DFT results

With r²SCAN+SOC, we obtain for a Bi-on-Ta substitution in alpha-tantalum hemicarbide (P-3m1, no. 164) (substituted fraction x = 1/18) (remark: doubtful: it includes the strain energy of another functional's geometry) a substitution energy E_sub of 5.94 eV.

With PBEsol, we obtain for a neutral Ti-on-Ge antisite in tetragonal TiHfGe (P4/nmm, no. 129) (24-atom supercell) an average DOS within approximately ±0.4 eV of the Fermi level of 0.824 states/eV per atom.

Calculations on a sheet of InSnSe3 (P-31m) (2 layers) with PBEsol+D3(BJ) yield an ionization potential of 5.48 eV.

Calculations on Bi substituting for P (site 2 of 2) in Nb2AsP (C2) (1 in 9) with r2SCAN yield an a of 4.854 Å, a b lattice parameter of 11.65 Å, a unit cell dimension c of 7.677 Å, an average bond length at the dopant site (6 nearest neighbors) of 2.742 Å and a relative variation of the volume per atom of 2.195 %.

With HSE06, we obtain for a Sb-on-As substitution (site 4 of 4) in tetragonal Ga6InAs7 (I-4m2, no. 119) (substituted fraction x = 1/35) a calculated width of the largest electronic gap close to EF of 1.022 eV and a calculated energy separation between the highest filled and lowest empty states of 1.022 eV.

Calculations on B5P2AsSb2 (Imm2) with optB86b-vdW yield a me* of 0.39 m₀.

With r²SCAN0, we obtain for a neutral Hg-site vacancy (next to 4 Te) in monoclinic ordered HgS0.2Se0.2Te0.6 (Cm, no. 8) (30-atom supercell) (remark: doubtful: the moment doesn't fit the electron count, so bands are partly filled on this k-mesh) a calculated energy separation between the highest filled and lowest empty states of 0.000 eV, a net spin magnetisation per cell of 1 μ_B and a max. atomic spin moment ms of 0.135 μ_B.

Calculations on rhombohedral NiSc7Cl12 (R-3, no. 148) with HSE06 yield a calculated energy separation between the highest filled and lowest empty states of 0.958 eV and a max. atomic spin moment ms of 0.626 μ_B.

With SG4, we obtain for a neutral Tl vacancy in CaTl3 (Pm-3m) (32-atom cell) (remark: doubtful) an average DOS within approximately ±0.4 eV of the Fermi level of 0.609 states/eV per atom.

Calculations on a Zn-on-Cd substitution in orthorhombic Cd2MgO3 (Cmc21, no. 36) (substituted fraction x = 1/12) with LDA (remark: doubtful: it includes the strain energy of another functional's geometry) yield a substitution energy E_sub of -0.93 eV.

Calculations on a S-on-O substitution (site 2 of 5) in monoclinic VY2O5 (C2/c, no. 15) (substituted fraction x = 1/20) with PBEsol (remark: doubtful) yield a calculated width of the largest electronic gap close to EF of 2.322 eV.

With LAK, we obtain for a neutral Cu interstitial in KNaTiF6 (P312) (27-atom cell) a net spin magnetisation per cell of 1 μ_B and a max. atomic spin moment ms of 0.463 μ_B.

Calculations on a (11-20)-oriented rhombohedral Ni4Co3Fe surface (R3m, no. 160) (4.9 Å thick film) with r2SCAN yield a net magnetization of 1.50 Bohr magnetons per atom.

Calculations on Nb4Ru (R-3m) with PET-OMAD-S (machine-learned potential) yield a bulk elastic modulus of 188 GPa.

With HSE06, we obtain for a neutral Pt-site vacancy (site 2 of 3) in monoclinic Pt3IrGe4 (Pm, no. 6) (pure-element reservoirs, 32-atom supercell) (remark: doubtful: it includes the strain energy of another functional's geometry) a ΔEf of 1.88 eV.

Calculations on a neutral native Ca interstitial in tetragonal Ga3AgPt4Ca2 (P-4m2, no. 115) (40-atom supercell) with PBEsol yield an average DOS within approximately ±0.4 eV of the Fermi level of 0.341 states/eV per atom.

Calculations on a (010)-oriented monoclinic Ti3Zr2Si4 surface (P21/c, no. 14) (13.5 Å thick film) with HSE06 yield a WF of 3.17 eV.

With PBEsol, we obtain for a neutral Yb-on-Hg antisite in cubic HgYb (Pm-3m, no. 221) (supercell size: 32 atoms, chemical potential limit: Yb-rich) a ΔEf of 0.27 eV.

Calculations on Sc5HfN6 (C2/m) with HISS yield an average DOS within approximately ±0.4 eV of the Fermi level of 0.104 states/eV per atom.

With r2SCAN, we obtain for a (100)-oriented tetragonal Sr2As surface (I4/mmm, no. 139) (7.1 Å thick film) a surface energy γ of 0.53 J m-2.

Calculations on a neutral Ag-on-Mg antisite (next to 7 Ag, 6 Mg and 1 Sn) in rhombohedral SnAg3Mg4 (R-3m, no. 166) (32-atom supercell) with r2SCAN yield an average DOS within approximately ±0.4 eV of the Fermi level of 0.259 states/eV per atom.

With PBEsol, we obtain for a (110)-oriented tetragonal ZnNi2Sc surface (P4/mmm, no. 123) (4.4 Å thick film) a surface energy γ of 1.40 J m-2.

With MS1, we obtain for a Ge-on-Si substitution (9-fold site) in orthorhombic Zr5Si3 (Fmmm, no. 69) (substituted fraction x = 1/12) an average DOS within approximately ±0.4 eV of the Fermi level of 0.912 states/eV per atom.

With PET-OMat-S (machine-learned potential), we obtain for a (110)-oriented tetragonal Ti2ZrC3 surface (I4/mmm, no. 139) (8.9 Å thick film) a surface energy γ of 1.44 J m-2.

Calculations on a (110)-oriented monoclinic MnLiF4 surface (P21/c, no. 14) (8.5 Å thick film) with HISS yield a net magnetization of 0.67 Bohr magnetons per atom.

Calculations on the neutral H interstitial in rhombohedral Zn5CdS6 (R3, no. 146) (24-atom supercell) with HSE12 (remark: doubtful) yield a calculated width of the largest electronic gap close to EF of 1.546 eV.

When HgSe (α, F-43m) is measured, the formation enthalpy is -0.311 eV/atom (298.15 K, third-law evaluation, gas flow vapour pressure). Calculations on orthorhombic mercury selenide (HgSe) (Pmmn, no. 59) with LDA (remark: doubtful: it includes the strain energy of another functional's geometry) yield a formation enthalpy of -0.10 eV/atom.

With HSE06, we obtain for the (100) facet of monoclinic dibarium trisilicate (Ba2Si3O8) (P21/c, no. 14) (12.4 Å thick film) a calculated energy band gap of 5.31 eV.

Calculations on a (110)-oriented monoclinic GaAuCa surface (C2/m, no. 12) (7.8 Å thick film) with HSE06 yield an average DOS within approximately ±0.2 eV of the Fermi level of 0.562 states/eV per atom.

With mTASK, we obtain for a Ti-on-Sb substitution in tetradymite-type Sb2SeTe2 (substituted fraction x = 1/14) (remark: doubtful) a net spin magnetisation per cell of 1 μ_B.

With PBEsol, we obtain for AgAu3O4 (P-1) (remark: doubtful: it relaxed to a cell whose proportions differ from the given one's by over 8%) an atomic volume of 15.6 Å³/atom.

With HSE06, we obtain for monoclinic Y2C3N6 (C2/m, no. 12) a calculated width of the largest electronic gap close to EF of 3.596 eV and a calculated energy separation between the highest filled and lowest empty states of 3.596 eV.